Simulation summary

When TiSiC2 (Cm) is calculated with PET-OMAD-S (machine-learned potential), the enthalpy of formation is -0.07 eV per atom. When La2PtGa (Amm2) is calculated with PBEsol (remark: doubtful), the resistivity ρ at 300 K is 201.6 μΩ cm. When K2NaIrH6 (Fm-3m) is calculated with r2SCAN, the mean high-frequency relative permittivity is 3.220, the long-wavelength index of refraction (isotropic average) is 1.794 and the optical birefringence (extraordinary minus ordinary) is 0.000. We ran r2SCAN+D3(BJ) on Pt5Pd (Cmmm) and found that its calculated E_g is 0.00 eV. We ran PBEsol on Li2MgCdBiSb (Pmm2) ([001], [100] shear strain component = +5.4%) and found that its calculated E_g is 0.25 eV. We ran LDA on LaZnP (Cmcm) and found that its density of electronic states g(E) within roughly 0.4 eV on either side of the Fermi level is 0.418 states/eV per atom. When PbWF6 (Fm-3m) (constrained to the CaWF6 lattice) is calculated with rSCAN (remark: doubtful: the average over energy may be far from the value at the Fermi level itself, and can even change the other way), the density of electronic states g(E) within roughly 0.2 eV on either side of the Fermi level is 1.931 states/eV per atom. We ran PET-MAD-S 1.6 (machine-learned potential) on La4Pt4MgCd (C2/m) and found that its enthalpy of formation is -1.01 eV per atom.